Calculated properties

| Crystal | Case | Theory | Remark | Binding energy (positive if bound) relative to 3 separate atoms of interstitial H 5.3 Å into the amorphous In₃GaZn₂O₈, Fermi level at mid-gap of amorphous In₃GaZn₂O₈ [eV] |
|---|---|---|---|---|
| an In vacancy with added 3 H near the interface of amorphous Al2O3 on amorphous In3GaZn2O8 | 2.3 Å into the amorphous In3GaZn2O8 from interface 1 | DFT-HSE06 | one site in one model; the defect moves or rebonds away from this site; not checked against measurements | -0.80 |